DFT results

* Hf5Se4 (I4/m), (110) slab, 14.6 Å film: r2SCAN meta-GGA work function 3.4 eV